NaLiTaNbO6 (Cm) by DFT-HSE06 (remark: doubtful: it includes the strain energy of another functional's geometry) → energy of mixing from Li2TaNbO6 and Na2TaNbO6 in the Amm2 structure 2.051 meV/atom